ScVB4 (No. 191) by r2SCAN -> bulk modulus 240 GPa
Ca3Al2N4 (No. 19) by TASK -> calculated excess of the least direct gap over the band gap in TASK 0.05 eV
alumotantite (aluminum orthotantalate) by DD-RSH-CAM with spin-orbit coupling -> calculated band gap 6.14 eV
Ir2Sn3 (P63/mmc), (21-30) surface by PBEsol -> work function 4.54 eV